Relaxed structures from a DFT study of P on C's site next to a vacancy of C in SiC (P63mc); 4H polytype

They can include metastable forms, forms that only their symmetry keeps from distorting, and reference structures, such as a clean host or a free molecule. Many lattices were held, and may come from another functional. Learned potentials proposed many of the starting structures, and made any amorphous part.

A supercell with the defect (46 C, 1 P and 48 Si atoms, charge +1), relaxed in r2SCAN:
95
Lattice="9.2337 5.3311 0 -9.2337 5.3311 0 0 5.3311 10.0772" pbc="T T T"
Si -1.563 2.664 0.003
Si 6.136 5.307 0.023
Si -3.094 5.352 0.004
Si -1.568 7.989 0.025
C 1.492 2.686 1.808
C -6.153 5.281 1.806
C -1.553 2.697 1.89
C 3.151 5.236 1.901
C 0.008 5.339 1.887
C 6.206 5.348 1.906
C -3.119 5.436 1.903
C -1.496 8.025 1.906
C 1.571 7.968 1.884
C 4.629 7.994 1.886
C 0.026 10.676 1.891
Si -6.094 7.146 1.975
Si -0.005 1.794 2.505
Si 1.548 4.432 2.5
Si -4.613 4.454 2.5
Si -1.552 4.493 2.524
Si 0.023 7.108 2.522
Si 3.116 7.072 2.516
Si 6.169 7.124 2.524
Si -1.492 9.795 2.528
Si 1.557 9.764 2.499
Si 4.771 4.383 2.607
Si -3.048 7.263 2.614
P -6.084 7.157 4.219
C -1.539 4.457 4.417
C 1.521 4.484 4.401
C 0.017 7.113 4.411
C 3.093 7.097 4.407
C 6.174 7.117 4.415
C 1.537 9.744 4.399
C 4.651 9.737 4.402
C -1.511 9.782 4.422
C -0.034 12.452 4.408
C -2.994 7.114 4.481
C -4.558 9.833 4.473
Si 3.083 5.336 5.041
Si -0.015 5.36 5.039
Si 1.545 7.973 5.026
Si 4.636 7.97 5.034
Si 0.015 10.672 5.041
Si -3.067 5.324 5.066
Si -1.479 8.014 5.067
Si 7.672 8.018 5.05
Si -7.853 8.103 5.077
Si 3.097 10.484 5.067
Si -3.021 10.702 5.061
Si -4.401 8.116 5.151
C -0.012 5.331 6.925
C -1.537 7.998 6.945
C 1.528 7.992 6.908
C 4.604 7.984 6.919
C -6.168 10.65 6.915
C -3.058 10.666 6.935
C 0.001 10.668 6.923
C 3.081 10.659 6.92
C -1.557 13.337 6.949
C 1.519 13.329 6.933
C -4.595 8.003 6.98
C 6.148 10.643 6.956
Si 1.527 6.216 7.542
Si -6.166 8.877 7.546
Si -0.009 8.892 7.548
Si 3.06 8.874 7.534
Si -4.62 11.531 7.527
Si -1.547 6.217 7.572
Si -3.059 8.904 7.599
Si 6.118 8.863 7.601
Si 1.534 11.543 7.555
Si 4.621 11.541 7.572
Si -1.536 11.561 7.573
Si -0.025 14.226 7.58
C 1.523 6.213 9.431
C -6.18 8.837 9.422
C -0.051 8.894 9.427
C 3.008 8.893 9.391
C -4.643 11.488 9.393
C -1.56 6.205 9.465
C 6.064 8.831 9.545
C -3.092 8.896 9.481
C 1.534 11.532 9.455
C 4.61 11.536 9.462
C -1.549 11.556 9.464
C -0.026 14.212 9.468
Si 1.47 8.013 10.007
Si -6.176 10.596 10.003
Si 4.427 7.888 10.059
Si 3.081 10.636 10.075
Si -0.013 10.66 10.073
Si 9.225 10.66 10.076
Si 1.524 13.303 10.073
Si 4.607 13.315 10.074

A supercell with the defect (46 C, 1 P and 48 Si atoms, charge +1), relaxed in HSE06:
95
Lattice="9.2337 5.3311 0 -9.2337 5.3311 0 0 5.3311 10.0772" pbc="T T T"
Si -1.564 2.664 0.003
Si 6.136 5.307 0.023
Si 9.225 5.329 -0.001
Si -3.095 5.353 0.005
Si -1.568 7.989 0.026
C 1.489 2.685 1.807
C -6.156 5.279 1.805
C -1.555 2.699 1.891
C 3.156 5.23 1.903
C 0.008 5.338 1.887
C 6.207 5.348 1.907
C -3.122 5.444 1.904
C -1.495 8.025 1.907
C 1.572 7.965 1.885
C 4.629 7.994 1.887
C 0.026 10.677 1.892
Si -6.103 7.142 1.967
Si -0.008 1.795 2.505
Si 1.549 4.431 2.5
Si -4.614 4.456 2.5
Si -1.554 4.496 2.524
Si 0.023 7.107 2.522
Si 3.117 7.069 2.516
Si 6.169 7.124 2.524
Si -1.492 9.795 2.528
Si 1.556 9.762 2.498
Si 4.778 4.376 2.608
Si -3.05 7.272 2.614
P -6.08 7.159 4.214
C -1.539 4.458 4.417
C 1.522 4.484 4.4
C 0.017 7.113 4.411
C 3.094 7.097 4.407
C 6.174 7.118 4.415
C 1.537 9.744 4.399
C 4.652 9.737 4.402
C -1.511 9.781 4.422
C -0.034 12.452 4.408
C -2.993 7.115 4.482
C -4.557 9.833 4.475
Si 3.084 5.335 5.04
Si -0.014 5.36 5.038
Si 1.546 7.972 5.025
Si 4.636 7.97 5.033
Si 0.015 10.673 5.04
Si -3.067 5.325 5.066
Si -1.478 8.014 5.067
Si 7.672 8.019 5.05
Si -7.853 8.103 5.077
Si 3.098 10.483 5.066
Si -3.02 10.703 5.061
Si -4.397 8.118 5.152
C -0.012 5.331 6.925
C -1.538 7.998 6.945
C 1.528 7.992 6.908
C 4.604 7.984 6.919
C -6.168 10.649 6.915
C -3.058 10.667 6.936
C 0.001 10.669 6.923
C 3.081 10.66 6.919
C -1.557 13.337 6.95
C 1.519 13.328 6.933
C -4.595 8.003 6.981
C 6.148 10.642 6.957
Si 1.527 6.216 7.542
Si -6.166 8.877 7.546
Si -0.01 8.892 7.548
Si 3.059 8.874 7.533
Si -4.621 11.531 7.526
Si -1.547 6.217 7.572
Si -3.058 8.904 7.6
Si 6.118 8.863 7.603
Si 1.534 11.542 7.556
Si 4.621 11.541 7.573
Si -1.536 11.561 7.573
Si -0.024 14.226 7.581
C 1.524 6.214 9.431
C -6.181 8.836 9.422
C -0.052 8.895 9.426
C 3.007 8.892 9.391
C -4.644 11.488 9.392
C -1.56 6.205 9.466
C 6.062 8.83 9.547
C -3.093 8.897 9.482
C 1.535 11.531 9.456
C 4.61 11.536 9.463
C -1.549 11.557 9.465
C -0.026 14.212 9.468
Si 1.469 8.013 10.005
Si -6.177 10.595 10.001
Si 4.427 7.888 10.055
Si 3.081 10.635 10.076
Si -0.014 10.66 10.073
Si 1.523 13.302 10.073
Si 4.606 13.315 10.074

A supercell with the defect (46 C, 1 P and 48 Si atoms, charge +1), relaxed in PBEsol:
95
Lattice="9.2337 5.3311 0 -9.2337 5.3311 0 0 5.3311 10.0772" pbc="T T T"
Si -1.563 2.663 0.004
Si 3.081 5.306 0
Si 6.137 5.307 0.022
Si 9.226 5.33 0
Si -3.094 5.352 0.005
Si -1.568 7.989 0.024
C 1.496 2.686 1.811
C -6.15 5.285 1.808
C -1.554 2.697 1.892
C 3.154 5.232 1.903
C 0.008 5.338 1.887
C 6.203 5.343 1.905
C -3.12 5.44 1.903
C -1.501 8.023 1.905
C 1.573 7.967 1.886
C 4.629 7.993 1.887
C 0.027 10.676 1.892
Si -6.081 7.155 1.966
Si -0.004 1.795 2.506
Si 1.549 4.432 2.501
Si -4.612 4.454 2.5
Si -1.555 4.495 2.524
Si 0.021 7.108 2.522
Si 3.117 7.069 2.516
Si 6.168 7.121 2.525
Si -1.493 9.793 2.528
Si 1.559 9.765 2.5
Si 4.765 4.369 2.601
Si -3.063 7.265 2.609
P -6.081 7.161 4.21
C -1.539 4.457 4.416
C 1.521 4.486 4.4
C 0.016 7.114 4.41
C 3.093 7.097 4.406
C 6.174 7.117 4.414
C 1.535 9.745 4.399
C 4.654 9.736 4.401
C -1.512 9.78 4.42
C -0.035 12.45 4.408
C -2.994 7.111 4.478
C -4.56 9.833 4.47
Si 3.082 5.335 5.04
Si -0.015 5.361 5.039
Si 1.546 7.973 5.025
Si 4.636 7.969 5.033
Si 0.015 10.672 5.04
Si -3.068 5.323 5.067
Si -1.479 8.014 5.066
Si 7.672 8.019 5.051
Si -7.854 8.104 5.079
Si 3.098 10.484 5.066
Si -3.02 10.701 5.059
Si -4.397 8.117 5.156
C -0.012 5.331 6.926
C -1.539 7.997 6.945
C 1.527 7.992 6.908
C 4.604 7.984 6.918
C -6.168 10.649 6.915
C -3.059 10.666 6.934
C 0.001 10.668 6.923
C 3.081 10.662 6.92
C -1.558 13.337 6.95
C 1.519 13.328 6.935
C -4.596 8.003 6.986
C 6.148 10.642 6.957
Si 1.528 6.217 7.542
Si -6.167 8.878 7.547
Si -0.009 8.892 7.547
Si 3.06 8.876 7.532
Si -4.621 11.532 7.524
Si -1.548 6.217 7.572
Si -3.058 8.905 7.601
Si 6.118 8.863 7.603
Si 1.535 11.543 7.556
Si 4.621 11.541 7.574
Si -1.535 11.561 7.572
Si -0.024 14.227 7.581
C 1.525 6.214 9.432
C -6.181 8.837 9.424
C -0.052 8.894 9.426
C 3.01 8.894 9.391
C -4.641 11.49 9.393
C -1.56 6.205 9.466
C 6.064 8.83 9.545
C -3.092 8.897 9.483
C 1.535 11.532 9.457
C 4.61 11.536 9.463
C -1.548 11.556 9.464
C -0.026 14.212 9.469
Si 1.472 8.013 10.007
Si -6.175 10.598 10.003
Si 4.436 7.894 10.058
Si -0.013 10.659 10.074
Si 1.523 13.304 10.074
Si 4.606 13.316 10.074

A supercell with the defect (46 C, 1 P and 48 Si atoms, charge +1), relaxed in RPBE:
95
Lattice="9.2337 5.3311 0 -9.2337 5.3311 0 0 5.3311 10.0772" pbc="T T T"
Si -1.563 2.663 0.004
Si 3.081 5.305 0
Si 6.137 5.307 0.022
Si -3.094 5.352 0.005
Si -1.568 7.989 0.024
C 1.496 2.686 1.812
C -6.15 5.286 1.809
C -1.554 2.698 1.892
C 3.156 5.229 1.903
C 0.007 5.338 1.887
C 6.202 5.342 1.905
C -3.122 5.444 1.904
C -1.503 8.023 1.905
C 1.573 7.966 1.886
C 4.629 7.994 1.887
C 0.027 10.677 1.892
Si -6.077 7.157 1.967
Si -0.004 1.795 2.506
Si 1.549 4.432 2.5
Si -4.613 4.455 2.5
Si -1.556 4.496 2.523
Si 0.02 7.107 2.522
Si 3.118 7.067 2.516
Si 6.167 7.121 2.525
Si -1.494 9.793 2.528
Si 1.558 9.765 2.5
Si 4.769 4.357 2.6
Si -3.07 7.274 2.608
P -6.081 7.161 4.211
C -1.539 4.457 4.416
C 1.521 4.486 4.399
C 0.016 7.113 4.41
C 3.093 7.097 4.406
C 6.174 7.116 4.414
C 1.535 9.745 4.398
C 4.653 9.736 4.4
C -1.512 9.78 4.42
C -0.035 12.45 4.408
C -2.996 7.111 4.477
C -4.56 9.832 4.469
Si 3.083 5.334 5.039
Si -0.015 5.36 5.039
Si 1.546 7.973 5.025
Si 4.635 7.969 5.033
Si 0.016 10.672 5.04
Si -3.068 5.324 5.066
Si -1.48 8.014 5.066
Si 7.672 8.019 5.051
Si -7.853 8.103 5.078
Si 3.098 10.485 5.065
Si -3.021 10.7 5.059
Si -4.398 8.117 5.156
C -0.012 5.331 6.926
C -1.539 7.997 6.945
C 1.528 7.992 6.907
C 4.604 7.984 6.918
C -6.168 10.649 6.915
C -3.059 10.666 6.935
C 0.001 10.669 6.923
C 3.081 10.662 6.92
C -1.558 13.337 6.95
C 1.52 13.327 6.934
C -4.596 8.002 6.986
C 6.148 10.642 6.957
Si 1.528 6.217 7.542
Si -6.166 8.878 7.548
Si -0.009 8.892 7.548
Si 3.061 8.875 7.532
Si -4.621 11.533 7.525
Si -1.547 6.217 7.572
Si -3.058 8.904 7.601
Si 6.118 8.863 7.603
Si 1.535 11.543 7.557
Si 4.621 11.541 7.574
Si -1.535 11.56 7.572
Si -0.024 14.226 7.58
C 1.524 6.214 9.432
C -6.181 8.837 9.424
C -0.051 8.894 9.427
C 3.011 8.894 9.391
C -4.641 11.491 9.393
C -1.56 6.205 9.465
C 6.063 8.83 9.546
C -3.092 8.897 9.483
C 1.535 11.532 9.457
C 4.61 11.536 9.463
C -1.548 11.556 9.463
C -0.026 14.212 9.468
Si 1.473 8.012 10.007
Si -6.175 10.6 10.004
Si 4.435 7.894 10.063
Si -0.013 10.66 10.073
Si 9.226 10.661 10.076
Si 1.523 13.304 10.074
Si 4.606 13.316 10.074
